Calculated properties

At the r2SCAN+rVV10 level, Ba-site co-substituted BaTiO<sub>3</sub> perovskite (1 Bi + 1 Li, 8-f.u. cell) (lowest-energy configuration in the search, zero-stress geometry, symmetry P4mm) (remark: not checked against measurements) shows an effective coordination number of Li of 4, a largest displacement of Li from its ideal site of 1.43 Å, a mean bond length of Bi of 2.314 Å, a shortest bond of Bi of 2.275 Å, an effective coordination number of Bi of 4.7 and a largest displacement of Bi from its ideal site of 0.75 Å.